Calculated properties

tetragonal (P42/nmc) ZrO2 with La on 9.38% of the cation sites and V on 9.38% of the cation sites, stress-free, one quasi-random Zr26La3V3O64 cell by DFT (PBEsol) (remark: the same calculation in r2SCAN+rVV10 missed its lab check; the polar phase is strongly distorted; the tetragonal cell is distorted, and is tetragonal only on average) => E − E_Pca2_1 -42.5 meV per formula unit
tetragonal (P42/nmc) phase of Hf<sub>0.5</sub>Zr<sub>0.5</sub>O<sub>2</sub> doped with Cr on 12.5% of cation sites, with 3.12% of the O sites vacant for charge compensation, unstressed, disorder represented by a single Hf<sub>14</sub>Zr<sub>14</sub>Cr<sub>4</sub>O<sub>62</sub> quasirandom cell by DFT (r2SCAN) (remark: the same calculation in r2SCAN+rVV10 missed its lab check; the tetragonal cell is distorted, and is tetragonal only on average) => E − E_Pca2_1 20.6 meV per formula unit
non-polar orthorhombic (Pbcn) HfO2 with Si on 3.12% of the cation sites and Ce on 3.12% of the cation sites, stress-free, one quasi-random Hf30SiCeO64 cell by HSE06 on r2SCAN+rVV10 geometries (remark: not checked against measurements) => E − E_Pca2_1 -13.7 meV per formula unit
Sc,W co-doped antipolar orthorhombic Pbca Hf<sub>0.5</sub>Zr<sub>0.5</sub>O<sub>2</sub> with 6.25% Sc and 3.12% W on the cation sites, unstressed, disorder represented by a single Zr<sub>15</sub>Hf<sub>14</sub>Sc<sub>2</sub>WO<sub>64</sub> quasirandom cell by r2SCAN+rVV10 (remark: not checked against measurements) => E − E_Pca2_1 -14.2 meV per formula unit
m-HfO<sub>2</sub> (P21/c) with 1.56% Se on the anion sublattice, Hf<sub>32</sub>O<sub>63</sub>Se periodic cell, no epitaxial constraint, relaxed lattice by r2SCAN+rVV10 (remark: not checked against measurements) => E − E_Pca2_1 -50.8 meV per formula unit
P21/c Hf<sub>0.5</sub>Zr<sub>0.5</sub>O<sub>2</sub> co-doped with 3.12% La on the cation sublattice and 1.56% F on the anion sublattice, unstressed, disorder represented by a single Zr<sub>16</sub>Hf<sub>15</sub>LaO<sub>63</sub>F quasirandom cell by DFT (r2SCAN) (remark: not checked against measurements) => E − E_Pca2_1 -47.4 meV per formula unit
La/H co-doped ZrO<sub>2</sub> (antipolar o-phase, Pbca, 6.25% La on cation sites, 3.12% H on anion sites), unstressed, disorder represented by a single Zr<sub>30</sub>La<sub>2</sub>O<sub>62</sub>H<sub>2</sub> quasirandom cell by DFT (PBEsol) (remark: not checked against measurements) => E − E_Pca2_1 -5.0 meV per formula unit
monoclinic P21/c ZrO<sub>2</sub> co-doped with Ca (6.25%) and Nb (12.5%) on the cation sublattice, unstressed, disorder represented by a single Zr<sub>26</sub>Nb<sub>4</sub>Ca<sub>2</sub>O<sub>64</sub> quasirandom cell by r2SCAN+rVV10 (remark: not checked against measurements) => E − E_Pca2_1 -47.3 meV per formula unit
monoclinic P21/c HfO<sub>2</sub> co-doped with Sc (9.38%) and P (9.38%) on the cation sublattice, unstressed, disorder represented by a single Hf<sub>26</sub>Sc<sub>3</sub>P<sub>3</sub>O<sub>64</sub> quasirandom cell by DFT-LDA (remark: not checked against measurements) => E − E_Pca2_1 -51.4 meV per formula unit
tetragonal (P42/nmc) ZrO2 with Ca on 6.25% of the cation sites and W on 6.25% of the cation sites, stress-free, one quasi-random Zr28Ca2W2O64 cell by HSE06 on r2SCAN+rVV10 geometries (remark: the same calculation in r2SCAN+rVV10 missed its lab check) => E − E_Pca2_1 -8.9 meV per formula unit
monoclinic P21/c ZrO<sub>2</sub> co-doped with La (6.25%) and W (3.12%) on the cation sublattice, unstressed, disorder represented by a single Zr<sub>29</sub>La<sub>2</sub>WO<sub>64</sub> quasirandom cell by DFT-LDA (remark: not checked against measurements) => E − E_Pca2_1 -18.9 meV per formula unit
Sr,W co-doped antipolar orthorhombic Pbca HfO<sub>2</sub> with 6.25% Sr and 6.25% W on the cation sites, unstressed, disorder represented by a single Hf<sub>28</sub>Sr<sub>2</sub>W<sub>2</sub>O<sub>64</sub> quasirandom cell by DFT (PBEsol) (remark: not checked against measurements) => E − E_Pca2_1 -14.5 meV per formula unit
P21/c HfO<sub>2</sub> co-doped with 3.12% Sc on the cation sublattice and 1.56% H on the anion sublattice, unstressed, disorder represented by a single Hf<sub>31</sub>ScO<sub>63</sub>H quasirandom cell by DFT-LDA (remark: not checked against measurements) => E − E_Pca2_1 -51.5 meV per formula unit
antipolar orthorhombic (Pbca) Hf0.5Zr0.5O2 with Mg on 6.25% of the cation sites and W on 6.25% of the cation sites, stress-free, one quasi-random Hf14Zr14Mg2W2O64 cell by DFT (r2SCAN) (remark: not checked against measurements) => E − E_Pca2_1 -5.8 meV per formula unit
tetragonal (P42/nmc) HfO2 with Al on 6.25% of the cation sites and Mo on 3.12% of the cation sites, stress-free, one quasi-random Hf29Al2MoO64 cell by DFT (PBEsol) (remark: the same calculation in r2SCAN+rVV10 missed its lab check; the tetragonal cell is distorted, and is tetragonal only on average) => E − E_Pca2_1 17.2 meV per formula unit
monoclinic P21/c HfO<sub>2</sub> co-doped with Al (12.5%) and W (6.25%) on the cation sublattice, unstressed, disorder represented by a single Hf<sub>26</sub>Al<sub>4</sub>W<sub>2</sub>O<sub>64</sub> quasirandom cell by r2SCAN+rVV10 (remark: not checked against measurements) => E − E_Pca2_1 -62.7 meV per formula unit
tetragonal polymorph of Hf<sub>0.5</sub>Zr<sub>0.5</sub>O<sub>2</sub> (P42/nmc) with 12.5% of its cation sites taken by Y and 6.25% by Mo, unstressed, disorder represented by a single Hf<sub>13</sub>Zr<sub>13</sub>Y<sub>4</sub>Mo<sub>2</sub>O<sub>64</sub> quasirandom cell by r2SCAN+rVV10 (remark: this method missed its lab check; the tetragonal cell is distorted, and is tetragonal only on average) => E − E_Pca2_1 -12.9 meV per formula unit
monoclinic P21/c Hf<sub>0.5</sub>Zr<sub>0.5</sub>O<sub>2</sub> co-doped with Ca (3.12%) and W (3.12%) on the cation sublattice, unstressed, disorder represented by a single Hf<sub>15</sub>Zr<sub>15</sub>CaWO<sub>64</sub> quasirandom cell by HSE06 on r2SCAN+rVV10 geometries (remark: not checked against measurements) => E − E_Pca2_1 -57.3 meV per formula unit
monoclinic (P21/c) Hf0.75Zr0.25O2 with Al on 6.25% of the cation sites and compensating vacancies on 1.56% of the O sites, stress-free, one quasi-random Hf23Zr7Al2O63 cell by DFT (PBEsol) (remark: not checked against measurements) => E − E_Pca2_1 -54.7 meV per formula unit
non-polar orthorhombic (Pbcn) HfO2 with La on 3.12% of the cation sites and V on 3.12% of the cation sites, stress-free, one quasi-random Hf30LaVO64 cell by DFT (r2SCAN) (remark: not checked against measurements) => E − E_Pca2_1 4.5 meV per formula unit
Sc/H co-substituted tetragonal HfO<sub>2</sub> of space group P42/nmc, with Sc on 6.25% of cation sites and H on 3.12% of anion sites, unstressed, disorder represented by a single Hf<sub>30</sub>Sc<sub>2</sub>O<sub>62</sub>H<sub>2</sub> quasirandom cell by DFT-LDA (remark: the same calculation in r2SCAN+rVV10 missed its lab check) => E − E_Pca2_1 58.1 meV per formula unit
monoclinic P21/c HfO<sub>2</sub> co-doped with La (3.12%) and P (3.12%) on the cation sublattice, unstressed, disorder represented by a single Hf<sub>30</sub>LaPO<sub>64</sub> quasirandom cell by HSE06 on r2SCAN+rVV10 geometries (remark: not checked against measurements) => E − E_Pca2_1 -60.4 meV per formula unit
tetragonal (P42/nmc) HfO2 with Al on 3.12% of the cation sites and V on 3.12% of the cation sites, stress-free, one quasi-random Hf30AlVO64 cell by DFT-LDA (remark: the same calculation in r2SCAN+rVV10 missed its lab check; the tetragonal cell is distorted, and is tetragonal only on average) => E − E_Pca2_1 23.5 meV per formula unit
Hf<sub>0.25</sub>Zr<sub>0.75</sub>O<sub>2</sub> + 12.5 at.% Gd (cation basis), orthorhombic Pbca, antipolar, with 3.12% of O sites empty to balance the dopant charge, unstressed, disorder represented by a single Zr<sub>21</sub>Hf<sub>7</sub>Gd<sub>4</sub>O<sub>62</sub> quasirandom cell by DFT (PBEsol) (remark: not checked against measurements; the polar phase is strongly distorted; a more distorted form of the stress-free polar phase is lower) => E − E_Pca2_1 -20.8 meV per formula unit